First-principles data

Sb incorporated on the Mg sublattice (Sb_Mg) in rutile-type magnesium fluoride (doped at 1 in 8, biaxially strained by +1.5% in the (001) plane) was studied in PBE, where its ΔE_sub equals 7.22 eV.
C incorporated on the N sublattice (C_N) in rhombohedral CdN2Zr (space group R-3m, no. 166) (on 1 of 14 sublattice sites) was studied in PBE (remark: doubtful: it includes the strain energy of another functional's geometry), where its ΔE_sub equals 3.00 eV.